Li₇N₂Cl (Cmcm, #63) was studied in r2SCAN meta-GGA, where its E_form equals -0.69 eV per atom. LiRhHg (I4mm) was studied in r2SCAN meta-GGA, where its calculated VBM–CBM gap equals 0.00 eV. Within r2SCAN+rVV10, PrThSbTe (F-43m, #216) (remark: 4f moments left out) is found to have a largest atomic magnetic moment of 0.40 μ_B, a μ_0M_s of 0.00 T and an E(lowest non-FM order) − E(FM) of -23 meV per magnetic atom. Y₂NbReN₆ (Pc, #7) was studied in r2SCAN meta-GGA, where its mass density equals 7.33 g/cc, its E_hull (compound itself excluded from the hull) equals 20 meV/atom and its E_coh per atom equals 6.23 eV per atom. Within HSE06 hybrid DFT, BaSeO₃ (Fm-3m, #225) is found to have a net spin moment of 0.00 μB per atom. Within DFT (PBEsol), V3Co2N (P4132) is found to have a largest atomic magnetic moment of 1.02 μ_B, a μ_0M_s of 0.39 T, a magnitude of the spin polarization at the Fermi level of 18 % and an E(lowest non-FM order) − E(FM) of 13 meV per magnetic atom. KCuZrTe₃ (Cmcm, #63) was studied in r2SCAN meta-GGA, where its volume per atom equals 29.8 Å³ per atom. Within r2SCAN meta-GGA, CrVO(PO₄) (C2/c, #15) is found to have a volume per atom of 10.9 Å³ per atom. Within r2SCAN+U, NaMgMoF6 (P42nm) (remark: the magnetic order is undecided) is found to have a largest atomic magnetic moment of 1.77 μ_B, a μ_0M_s of 0.31 T and an E(lowest non-FM order) − E(FM) of 0.0 meV per magnetic atom. Within r2SCAN+U, Ni₂ScRuO₆ (R3, #146) is found to have a mass density of 5.67 g/cc. Within DFT (PBE), Ba2PI (R-3m) is found to have a net spin moment of 0.00 μB per atom. FeAl₂O₄ (I4₁/amd, #141) was studied in r2SCAN+U, where its K_0 equals 206 GPa. As measured, FeAl2O4 (Fd-3m) has a bulk modulus of 211 GPa. Within HSE06 hybrid DFT, GaSiBr₃ (P2₁/m, #11) is found to have a calculated VBM–CBM gap of 1.55 eV. Within evGW0, ZnAl₂O₄ spinel (Fd-3m, #227) is found to have a calculated VBM–CBM gap of 7.60 eV. Within HSE06 hybrid DFT, CsBiInF₇ (Amm2, #38) is found to have a net spin moment of 0.00 μB per atom. Within a study of an altermagnet's splitting in HSE06 (with r2SCAN+U+rVV10's k-mesh correction), CoO (P6₃/mmc, #194) is found to have an average altermagnetic spin splitting (HSE06) of 0.068 eV.